{"compound": "AlGaN4Sc2", "space_group": "C2/m, No. 12", "method": "MS0", "formation energy from the elements [eV per atom]": -1.32}
{"compound": "Si4TaTi3", "space_group": "Pm, No. 6", "method": "optB88-vdW", "formation energy from the elements [eV per atom]": -0.61}
{"compound": "Cs3NaSe", "space_group": "Pm-3m, No. 221", "method": "DFT-HSE06", "volume per atom [Å^3/atom]": 70.3}
{"compound": "AsCu2LiS4", "space_group": "I-42m, No. 121", "method": "DFT-PBEsol", "hole effective mass m_h* harmonically averaged over directions [m_e]": 0.367, "isotropic shear modulus μ (Hill approximation) [GPa]": 25.31, "VRH Young's modulus [GPa]": 67.07, "elastic tensor component C11 [GPa]": 83.67, "elastic tensor component C12 [GPa]": 51.50}
{"compound": "MoTa4Ti", "space_group": "C2/m, No. 12", "method": "EAM (force field)", "bulk elastic modulus [GPa]": 180}
{"compound": "AuRh", "space_group": "P-6m2, No. 187", "system": "using the IrRh cell parameters", "method": "DFT-PBEsol", "N(E) within ~0.2 eV of E_F [states/eV per atom]": 1.567, "spin polarisation of the electronic states near the Fermi level [%]": -13.65, "largest local magnetic moment (spin contribution) [μ_B]": 0.270, "orientationally averaged unscreened plasma frequency [eV]": 6.643, "intraband plasma energy for polarisation parallel to the basal plane [eV]": 6.512, "c-axis unscreened plasma energy [eV]": 6.897}
{"compound": "As3B4GaPSb", "space_group": "P1, No. 1", "system": "[100] axis strained uniaxially by -1.6%", "method": "DFT-PBEsol", "E(ε) − E(0) [meV per atom]": 2.297, "uniaxial stress σ (positive in tension) [GPa]": -2.951}
{"compound": "Bi2Ca2O2Sr3", "space_group": "P-4m2, No. 115", "method": "DFT-HSE06", "volume per atom [Å^3/atom]": 27.1}